First-principles data

formula & space group & theory & stiffness coefficient c$_{11}$ [GPa] & stiffness coefficient c$_{12}$ [GPa] & stiffness coefficient c$_{13}$ [GPa] & stiffness coefficient c$_{22}$ [GPa] & stiffness coefficient c$_{23}$ [GPa] & stiffness coefficient c$_{33}$ [GPa] \\
\hline
Fe$_5$O$_8$ & C2/m, monoclinic & r2SCAN+U & 207 & 91.6 & 78.7 & 321 & 117 & 247 \\